Computed values

HSE06 on r2SCAN geometries gives a Ga atom (bonded to 4 O; 3.86 Å from the defect) at an O vacancy (charge +2; the missing O was bonded to 3 In; nearest metals In at 2.3 Å, In at 2.4 Å, In at 2.7 Å, Ga at 3.0 Å and Zn at 3.1 Å) in amorphous In-Ga-Zn oxide (In:Ga:Zn = 4:2:3) (remark: such values missed their lab check; a learned potential made the glass; includes a lasting rearrangement of the glass) a ⁷¹Ga NMR quadrupolar coupling parameter C_Q of 32.6 MHz.
optB88-vdW//r2SCAN+rVV10 gives bis(cyclopentadienyl)ruthenium adsorbed on a full inhibitor layer of butanethiol (bound by BuSH → C4H9S* + ½ H2; 6.1 per nm²) on clean Cu(111) (supercell area of 1.48 nm²) (remark: not checked against measurements) an E_ads of the molecule (negative = bound) of -0.52 eV.
HSE06-D3(BJ)//r2SCAN+rVV10 predicts that the reaction AlCl3(g) + NH2* → NH(AlCl2)* + HCl(g) (exchange with a surface group; the two bonds swap partners) at a surface Ga atom on GaN(0001) with H background coverage around the reaction site (H-covered to 0.75 monolayer, next to an H-covered Ga, 1.05 nm² periodic surface cell) (remark: not checked against measurements; the surface rearranged as it relaxed) has an adsorption energy before reaction (negative if bound) of -2.91 eV, an energy of the separated products relative to the separated reactants of -0.65 eV, a reaction energy ΔE, separated reactants → adsorbed products (before desorption) of -0.93 eV and an E_des of the gaseous product of 0.28 eV.
DD-RSH-CAM gives the tungsten interstitial in c-BN (remark: a lower state may be missing; not converged with the cell's size; spin-orbit coupling matters here, and is left out; less sure for a partly filled d or f shell; this method missed its lab check) a triple donor level (3+/2+) above E_v of 2.00 eV, a triple donor level (3+/2+) below E_c of 4.54 eV, a double donor level (2+/+) above E_v of 2.29 eV, a double donor level (2+/+) below E_c of 4.25 eV, a donor level (+/0) above E_v of 2.89 eV and a donor level (+/0) below E_c of 3.66 eV.
optB88-vdW//r2SCAN+rVV10 gives the reaction Ru(EtCp)2 → C14H17Ru* + H* (by C-H scission; Ru(EtCp)2 = bis(ethylcyclopentadienyl)ruthenium) at a full inhibitor layer of diethyl sulfide (bound by Et2S → C2H5S* + C2H5*; 2.5 per nm²), less one molecule per cell, on bare Ru(0001) (1.57 nm² cell) (remark: not checked against measurements; an unconfirmed saddle; the inhibitors move aside, over an unknown barrier) a transition-state energy relative to the separated reactants of -0.16 eV, an activation barrier from the adsorbed state of 0.70 eV and a ΔE‡ shift of the TS level by the inhibitor (inhibited − uninhibited, best site on each) of 1.51 eV.
ωB97X-D3(BJ) gives gaseous ZnEt(iPr)⁺ (doublet, cation of: ethyl(isopropyl)zinc) a zero-point energy of 4.246 eV.
r2SCAN-D4/SMD//B3LYP-D4 predicts that the formation of SiH2F(OH) and SnH4 from HF and SiH2(OH)(SnH3) in aqueous solution (purely implicit solvation in pure water, undissociated molecules at 1 M) (remark: checked against only a few measurements; the continuum hydrates HF too weakly) has a G(products) − G(reactants) at 25 °C of -127.7 kJ mol⁻¹.
BEEF-vdW + harmonic transition-state theory on rescaled rev-vdW-DF2 geometries and vibrations predicts that outward diffusion of C at the Nb(110) surface (1.6 C atoms/nm², from its most stable site 2.15 to 4.3 Å deep to that up to 2.15 Å deep) has a log10 k (k in s⁻¹) at 200 °C of -5.0, a log10 k (k in s⁻¹) at 300 °C of -1.8 and a log10 k (k in s⁻¹) at 400 °C of 0.4.
RPA@PBEsol//r2SCAN+rVV10 predicts that HfCl4 adsorbed on bare rutile-phase TiO2(110) (adsorbed without dissociation, 0.87/nm²) (remark: not checked against measurements; depends on the slab's thickness; at best metastable, as a reacted form is lower in r2SCAN+rVV10) has an E_ad (negative values indicate attraction to the surface) of -1.95 eV.
RPBE ΔSCF on r2SCAN+rVV10 geometries predicts that a C atom (bonded to H and 2 C, and to 2 W of the surface) of intact adsorbed hexafluoroacetylacetone (enol) on bare W(110) (coverage 0.88 per nm²) (remark: not checked against measurements) has a core-level C 1s binding-energy shift (relative to C bonded to H and 2 C in gaseous Hhfac, after adding the adsorbate-free surface's work function) of -2.38 eV.
LC-ωPBE-D3(BJ)/SMD//B3LYP-D4 gives Si–Si bond cleavage in the SiGeSn cluster model Si(SiH3)(SnH3)(OH)-SiH3 by F⁻ in aqueous solution (associative pathway, 3 additional explicit waters, etchant concentration 1 mol/L) (remark: this method missed its lab check) a ΔG‡ at 25 °C (maximum rise in G from the reactants or any prior minimum) of 90.8 kJ mol⁻¹ and a lg(k/s⁻¹) per bond from Eyring theory at 25 °C and c(etchant) = 1 mol/L of -3.1.
optB88-vdW//rev-vdW-DF2 gives the (103) surface of VAl3 (I4/mmm) (outer planes as cut: Al/Al/V/Al at depths of 0.0/0.6/1.1/1.7 Å, axes: 3.8 × 3.8 × 8.3 Å) (remark: not checked against measurements) a surface formation energy (at mid-range chemical potentials) of 1.92 J m-2.
r2SCAN gives an O atom (bonded to 3 In; 3.04 Å from the defect) at an O vacancy (charge +2; the missing O was bonded to 3 In; nearest metals In at 2.2 Å, In at 2.5 Å, Ga at 2.7 Å, Zn at 2.7 Å and Zn at 2.8 Å) in a-In–Ga–Zn–O with cation ratio In:Ga:Zn = 2:1:1 (remark: not checked against measurements; a learned potential made the glass; includes a lasting rearrangement of the glass; without the cell's charged background, about 0.2 eV higher per unit of positive charge; with the core hole its sign may differ) an initial-state ΔBE(O 1s) vs. the O mean in the defect-free film of 0.07 eV and an initial-state oxygen 1s core-electron binding energy minus that of the same atom without the defect of 0.50 eV.
rev-vdW-DF2//r2SCAN+rVV10 predicts that the reaction [C4H10O3Si]H* + RuO4 → [C4H10O3Si]ORuO2(OH)* at a full inhibitor layer of butyltrihydroxysilane (bound by Si(nBu)(OH)3 → SiC4H11O3* + H*; 2.8 per nm²) on methylated amorphous SiO2 (a model of SiOCH), with 2.8 Si-CH3 and 1.4 OH per nm² (1.45 nm² cell) (remark: not checked against measurements; one patch of a glass that a learned potential made; the slab may have a lower form) has an E(adsorbed products) − E(separated reactants) of -0.79 eV.
scalar-relativistic Hartree-Fock predicts that an isolated pair of neutral Ni and Ta atoms (lowest electronic state found, spin-unrestricted) (remark: unlike r2SCAN's) has a N↑ − N↓ at 1.3 Å separation of 1, a N↑ − N↓ at 1.6 Å separation of 1 and a N↑ − N↓ at 2 Å separation of 1.
PBEsol on rescaled r2SCAN geometries gives cleavage on the (11-20) plane of Al2O3 (R-3c, no. 167) (corundum phase, O termination on both faces, interlayer spacing 0.54 Å at the cleavage plane) (remark: not checked against measurements) a relaxed work of separation W_sep in the 1×1 surface cell (both surfaces combined) of 4.31 J m-2, an unrelaxed work of separation (both surfaces combined) of 5.71 J m-2 and a maximum traction under rigid separation (estimated at the r2SCAN peak-traction opening) of 46.7 GPa.
PBEsol (partly with r2SCAN force constants) + T-matrix and Boltzmann transport predicts that the iron interstitial in monoclinic HfO2 (P21/c, no. 14) (defect charge +3, spin moment 3 μ_B, concentration 1·10²⁰ cm⁻³, neglecting scattering by free electrons and holes) (remark: the same calculation in r2SCAN missed its lab check on dopants that give free carriers; the defect's scattering is probably a little low; leaves out scattering by the defect's spin or reorientation; the host's anharmonic force constants fit less well than usual) has a mode-averaged phonon-defect scattering rate at ν = 1.5 THz of 6.9 ns⁻¹, a mode-averaged phonon-defect scattering rate at ν = 2 THz of 22 ns⁻¹, a mode-averaged phonon-defect scattering rate at ν = 3 THz of 81 ns⁻¹, a mode-averaged phonon-defect scattering rate at ν = 4 THz of 110 ns⁻¹, a mode-averaged phonon-defect scattering rate at ν = 6 THz of 120 ns⁻¹ and a mode-averaged phonon-defect scattering rate at ν = 8 THz of 110 ns⁻¹.
a collision-limit estimate on r2SCAN-D4//PBE0-D3(BJ) predicts that the gas-phase reaction ZnHPh → ZnH + Ph (remark: not checked against measurements) has a log10 of the upper-bound first-order rate constant (s⁻¹) in the high-pressure limit at 200 °C of -17.3, a log10 of the upper-bound first-order rate constant (s⁻¹) in the high-pressure limit at 300 °C of -11.2 and a log10 of the upper-bound first-order rate constant (s⁻¹) in the high-pressure limit at 400 °C of -6.9.
LAK on r2SCAN geometries gives an O atom (bonded to 1 In, 1 Ga and 1 Zn at 1.86 to 2.13 Å) in a-In–Ga–Zn–O with cation ratio In:Ga:Zn = 3:1:2 (quenched sample no. 1, free of defects) (remark: such values missed their lab check; a learned potential made the glass) a NQCC C_Q for ¹⁷O of 3.59 MHz.
ωB97M-V//ωB97X-D3(BJ) gives the gas-phase dissociation AlMe(OH)2⁺ → AlMe(OH) + OH⁺ (remark: not checked against measurements) a ΔE of dissociation at 0 K of 8.81 eV.
HSE06 ΔSCF on r2SCAN geometries predicts that a Zn atom (neighbours O at 1.91, 1.99, 2.04 and 2.13 Å; nearest metal Ga at 2.91 Å; 2.12 Å from the defect) at an O vacancy (charge +2; the missing O was bonded to 2 In and 2 Zn; nearest metals Zn at 2.1 Å, In at 2.3 Å, In at 2.4 Å, Zn at 2.6 Å and Ga at 3.2 Å) in amorphous InGaZnO4 (remark: not checked against measurements; a learned potential made the glass; without the cell's charged background, about 0.2 eV higher per unit of positive charge) has a Zn 2p BE shift vs. mean Zn BE of the defect-free film of 0.64 eV.
PBEsol ΔSCF on r2SCAN+rVV10 geometries predicts that a C atom (bonded to 3 H and C; 4.3 Å above the adsorbate-free surface's top heavy atom) of intact adsorbed tBuCOOH on bare TiN(100) (coverage 0.86 per nm²) (remark: its lab check passed, but had no case like this; at best metastable, as a reacted form is lower; the hole is probably overscreened in this small cell; a charge-transfer final state, so the main line may lie higher) has a C 1s binding energy (referenced to the Fermi level, calibrated to one measured line) of 285.96 eV.
harmonic transition-state theory on optB88-vdW//rev-vdW-DF2 gives AlHCl* → AlH* + Cl* on Rh(111) (remark: the same calculation in rev-vdW-DF2 missed its lab check on barriers; the barrier may be far too high, as the path may not begin at the reactant's lowest pose) a log10 of the reverse reaction rate per site in s⁻¹ at unit coverages and 300 °C of 10.3.
PBE0-D3(BJ)/SMD//B3LYP-D4 predicts that the aqueous SiCl2(OH)-Cl + HF reaction (Si-Cl cleavage) (associative pathway, 3 additional explicit waters, etchant concentration 1 mol/L) (remark: this method missed its lab check) has a ΔG‡ at 25 °C (maximum rise in G from the reactants or any prior minimum) of 48.7 kJ mol⁻¹ and a lg(k/s⁻¹) per bond from Eyring theory at 25 °C and c(etchant) = 1 mol/L of 4.3.
r2SCAN gives LiNbO3 (R3c, no. 161) (LiNbO3-type crystal, [2-1-10] shear loading on (0001), cell otherwise free to relax) an E_strain at shear strain γ = 14.8% of 40.7 meV/atom, an E_strain at shear strain γ = 15.8% of 44.8 meV/atom and an E_strain at shear strain γ = 17.5% of 52.3 meV/atom.
r2SCAN+rVV10 gives the reaction RuCpEt(CO)2 → C9H9O2Ru* + H* (by C-H scission; RuCpEt(CO)2 = dicarbonyl(cyclopentadienyl)(ethyl)ruthenium) on bare Mo(110) (1.12 nm² cell) (remark: this method missed its lab check on barriers) an activation barrier from the adsorbed state of 0.16 eV and a transition-state energy relative to the separated reactants of -4.14 eV.
PBE0-D3(BJ)//ωB97X-D3(BJ) predicts that the gas-phase ion-pair formation e⁻ + Ge(OH)(hfac) → Ge(hfac)⁺ + OH⁻ + e⁻ (hfac: hexafluoroacetylacetonato) (remark: not checked against measurements) has an E_th (thermochemical, 0 K) of 9.22 eV.
rev-vdW-DF2//r2SCAN+rVV10 predicts that the reaction O-H* + Ru(EtCp)(NC4H4) → O-Ru(EtCp)* + pyrrole (Ru(EtCp)(NC4H4) = (ethylcyclopentadienyl)(pyrrolyl)ruthenium) on amorphous Ta2O5 with 4.7 OH per 100 Å² of surface (supercell area of 1.27 nm²) (remark: not checked against measurements; one patch of a glass that a learned potential made; the slab has a lower form) has an E(adsorbed products) − E(separated reactants) of -0.95 eV, a reaction energy between isolated reactants and isolated products of 0.06 eV, an overall reaction energy, separated reactants to separated products (annealed surface) of -0.19 eV and a product desorption energy of 1.01 eV.
transition-state theory on PBE0-D3(BJ) gives the gas-phase reaction Sr(C5Me5)2 + NH3 → Sr(C5Me5)(NH2) + C5Me5H (remark: not checked against measurements; the saddle lies below the separated products; the barrier from the reactants' complex may be much higher) a base-10 logarithm of the per-molecule reaction rate in s⁻¹ at 200 °C and p(co-reactant) = 100 Pa of -5.0, a base-10 logarithm of the per-molecule reaction rate in s⁻¹ at 300 °C and p(co-reactant) = 100 Pa of -3.1 and a base-10 logarithm of the per-molecule reaction rate in s⁻¹ at 400 °C and p(co-reactant) = 100 Pa of -2.3.
rev-vdW-DF2 gives SiBr3CH3* → SiBr3* + CH3* on Si-terminated C54-TiSi2(111) a C-Si separation at the saddle point for the dissociating bond of 2.64 angstrom, a magnitude of the TS imaginary frequency with the slab atoms held fixed of 214 1/cm, a net atomic Bader charges summed over the adsorbate in the transition state of -0.49 e and a ZPE difference between transition state and initial state of -0.07 eV.
ωB97M(2)//PBE0-D3(BJ) predicts that the gas-phase reaction GaMe2(StBu) → GaMe2 + StBu (remark: not checked against measurements) has a reaction enthalpy for bond cleavage at 298 K of 356.2 kJ mol⁻¹.
r2SCAN on HSE06 geometries predicts that the iron interstitial in beta-Si3N4 (P63/m, no. 176) (charge -2, spin 1, about Cs symmetry, nucleus: Fe with 4 Si at 2.29 to 2.42 Å and 3 N at 2.37 to 2.45 Å, part of the defect and with the most spin) (remark: transition-metal guests' couplings missed their lab check; the orbital term is left out, and may be large) has an isotropic ⁵⁷Fe hyperfine coupling constant A_iso of 39.8 MHz and an axial component T of the ⁵⁷Fe hyperfine tensor (A∥ = a_iso + 2T) of 1.15 MHz.